Rh2InSn3 in Fmm2, orthorhombic by r²SCAN (remark: doubtful) -> energy of mixing from RhSn2 and RhIn2 in the I4/mcm structure -3.663 meV/atom
Pt3S4Te2 in C2/m, monoclinic by r2SCAN+D3(BJ) -> formation energy -0.44 eV/atom
PbWF6 in R-3, rhombohedral by PBEsol -> density 5.889 g/cm³, mean distance to the nearest neighbour 2.020 Å, lattice constant a 5.512 Å, lattice constant c 16.24 Å, mean distance from the W site to its 6 nearest neighbours 1.955 Å
MgAl2Se4 in I-4 by SOGGA -> formation energy -0.88 eV/atom
LiCuAl2O4 in R-3m, rhombohedral, 2/2 SL by HSE06 -> density 3.981 g/cm³, mean distance to the nearest neighbour 1.833 Å, lattice constant a 2.859 Å, lattice constant c 66.63 Å, mean distance from Cu to its 2 nearest neighbours 1.866 Å, mean distance from Li to its 2 nearest neighbours 1.747 Å
InSiP in R3m, rhombohedral by r²SCAN -> formation energy -0.18 eV/atom
SrPbF4 in R-3m, rhombohedral, fixed SrCaF4 cell by PBEsol -> theoretical band gap 4.29 eV
SrCaNiGa in R3m, rhombohedral by PBEsol+DMFT -> largest lasting moment of a d shell in the paramagnet 0.043 μB, largest instantaneous moment of a d shell 0.931 μB, mass enhancement of the quasiparticles 1.086
Sn4AsSbBr2 in P2/m, monoclinic by r²SCAN -> density 5.679 g/cm³, mean distance to the nearest neighbour 3.020 Å, lattice constant a 7.549 Å, lattice constant b 4.372 Å, lattice constant c 7.790 Å, β of the conventional cell 109.0 °
Tl3TeCl in C2/m, monoclinic by rVV10 -> formation energy -0.55 eV/atom
ordered Sc0.8Al0.2N in Immm, orthorhombic by HSE06 -> theoretical smallest direct gap 1.827 eV
ZrPdIn5 in P4/mmm, tetragonal by PBEsol -> bulk modulus 86 GPa
Ba2MgCrO6 in I4/mmm, on the lattice of Sr2MgCrO6 by LDA -> theoretical smallest direct gap 0.635 eV
TiCu3 in Pmmn, orthorhombic, uniaxial [100] strain of -1% by EAM (force field) -> energy relative to the unstrained cell 0.752 meV/atom, uniaxial stress, positive in tension -1.853 GPa
Cs2K2BeSb2 in R-3m, rhombohedral by RS-DDH -> theoretical band gap 1.85 eV
Ti4PtZn in P4/mmm, tetragonal by optB88-vdW (remark: doubtful: it includes the strain energy of another functional's geometry) -> formation energy -0.44 eV/atom
MgCu2SiTe3Se in Cm by HISS+SOC -> bulk modulus 54 GPa
TiWCu in P4/nmm, tetragonal, +2.4% equibiaxial strain in (110) by HSE06 -> density of states within about 0.2 eV of the Fermi level 0.406 states/eV per atom
VW2MoSi8 in P4/mmm, tetragonal by PBEsol -> lowest optical phonon at the zone centre (negative if imaginary) 91.69 cm⁻¹, resistivity from phonons at 300 K (in the basal plane) 18.86 μΩ cm, resistivity from phonons at 300 K (along c) 48.71 μΩ cm, electron-phonon coupling constant λ 0.164, electrons' mean free path at 300 K 14.69 nm
TlGaSSe in P63mc, hexagonal, +1.2% equibiaxial strain in (0001) by rVV10 -> lowest optical phonon at the zone centre (negative if imaginary) 16.19 cm⁻¹
BaYAuTe3 in P21/m, monoclinic by PBEsol -> lowest optical phonon at the zone centre (negative if imaginary) 21.74 cm⁻¹
Co9CuPd2 in Immm, orthorhombic by r²SCAN -> density of states within about 0.4 eV of the Fermi level 0.788 states/eV per atom, spin polarisation near the Fermi level -69.03 %, highest zone-centre vibration of the computed cell 255.9 cm⁻¹, largest spin moment on one atom 2.071 μB, energy of mixing from Co3Pd and Co3Cu in the I4/mmm structure 1.375 meV/atom
VO in P-62m by r²SCAN -> density of states within about 0.2 eV of the Fermi level 0.739 states/eV per atom, spin polarisation near the Fermi level 83.85 %, largest spin moment on one atom 1.054 μB
FrKI2 in R-3m, rhombohedral by PET-MAD-S 1.6+D3(BJ) (machine-learned potential) -> formation energy -1.88 eV/atom